formula, space group, system, functional, result
orthorhombic K2Mn3S4, Ibam, transition: Néel, r2SCAN linear response, Curie-Weiss temperature by linear response -1777 K
monoclinic Fe3CrO6, C2, transition: Curie, r2SCAN linear response, Curie-Weiss temperature by linear response -1207 K
BaCoN, P63/mmc, transition: Néel, r2SCAN linear response, Curie-Weiss temperature by linear response -1018 K; magnon bandwidth by linear response 463 meV; magnon speed by linear response 247.6 km/s
orthorhombic Cs2FeO3, Cmcm, transition: Néel, r2SCAN linear response, Curie-Weiss temperature by linear response -500 K